r²SCAN+rVV10 predicts that intermetallic Ba3CuAg [C2/m, monoclinic] has a net magnetic moment of 0.00 μB/atom.
r²SCAN gives the (401) facet of intermetallic Pd4Cu3 [C2/m, monoclinic] (remark: perhaps lowered by a distortion) a surface energy of 1.54 J/m2.
r²SCAN predicts that minrecordite CaZn(CO3)2 has an elongation of the equilibrium shape of 1, a flatness of the equilibrium shape of 1.36, a share of the equilibrium shape on its main form of face of 82 %, a mean surface energy of the equilibrium shape of 0.53 J/m², a formation energy of a 5 nm particle of -1.954 eV per atom and a sphericity of the equilibrium shape of 0.858.
r²SCAN gives Zr6CO2 [P-31m, trigonal] a net magnetic moment of 0.00 μB/atom.